Calculated properties

At the DFT-LDA level, 2H-MoTe₂ (+2% biaxial strain in the (0001) plane, other dimensions held) shows an E_strained − E_unstrained of 10.31 meV per atom and a half-trace of the in-plane stress tensor (compression negative) of 3.203 GPa.
At the DFT (PBE) level, KBiZr₂O₆ [P4/mmm] shows a lowest zone-centre optic mode frequency (negative when imaginary) of -159.2 cm-1.
At the DFT (PBE) level, a nanosheet of O₃Br shows a CBM depth below vacuum of 7.16 eV.
At the r2SCAN meta-GGA level, WV2 [Fd-3m] shows a Poisson's ratio (Hill) of 0.322, a longitudinal sound speed in the polycrystalline material of 5.831 km s⁻¹, a polycrystalline transverse sound velocity of 2.991 km s⁻¹ and a Θ_D (elastic) of 413.2 K.
According to DFT (PBEsol), BaFeO3 [P63/mmc] has an average DOS within approximately ±0.2 eV of the Fermi level of 0.303 states/eV per atom, a spin polarization near E_F of -99.98 % and a maximum site-projected spin moment of 1.674 μB.
At the rev-vdW-DF2 level, SnGeBi₂Te₅ [R3m] shows a formation enthalpy of -0.19 eV per atom.
According to DFT (PBEsol), a sheet of In2SeS has a cell parameter a of 3.921 angstrom, a lattice constant b of 20.35 angstrom, a mean nearest-neighbour distance of 2.559 angstrom, a height difference Δz between the highest and lowest atoms of 5.436 angstrom, a minimum first-shell distance around Se of 2.627 angstrom and a distance from Se to its farthest first-shell neighbor of 2.642 angstrom.
According to PET-OMAD-S (machine-learned potential), CaGa₂As₂ [R-3m] (-2% uniaxial strain along [11-20]) has an E_strained − E_unstrained of 2.892 meV per atom and a σ (uniaxial, tension positive) of -2.036 GPa.